Calculated properties

crystal	space group	case	theory	result
Mg2ZnO3	P21/m	-	MACE-MPA-0 (machine-learned potential)	V/N 9.8 Å3/atom
MoW$_{2}$Ge$_{2}$Si$_{4}$	Cm	neutral Si vacancy ($\mathrm{V_{Si}}$) (next to 5 Ge and 5 W), 27-atom supercell	PBE	average outward breathing displacement of the defect's nearest neighbours -0.030 Å; maximum change in position of a host atom 0.188 Å
B6N3AsP2	P31m	-	PBEsol0	computed E$_{g}$ 1.79 eV
Ca4P2O	I4/mmm	(100) surface, 4.5 Å film	r2SCAN	E$_{vac}$ − E$_{CBM}$ 1.78 eV